First-principles data

Crystal	System	Method	Remark	Electric quadrupole interaction constant C_Q(⁶⁷Zn) [MHz]
amorphous InGaZnO4	Zn atom (bonded to 3 O and 1 H; to 4 O without the defect; 1.73 Å from the defect) at interstitial H (charge -1; as H on metal; nearest metals Zn at 1.7 Å, Zn at 1.7 Å, Zn at 2.6 Å, Zn at 2.8 Å and Zn at 3.3 Å)	HSE06 on r²SCAN geometries	such values missed their lab check; a learned potential made the glass; usually not the lowest form at this charge; includes a lasting rearrangement of the glass	23.8